When HfZr2NbN4 (I4/mmm, #139) is calculated with RPA@r²SCAN, the formation energy is -1.63 eV per atom. We ran OFR2 on Ga6NP4As (P3m1, #156) and found that its formation energy is -0.35 eV per atom. We ran MACE-MPA-0 (machine-learned potential) on Ba3Sc2ZrO9 (P-3m1, #164) and found that its formation energy is -3.08 eV per atom. When Mg2CdSc6Hg3 (Cmmm, #65) is calculated with HSE06, the formation energy is -0.35 eV per atom.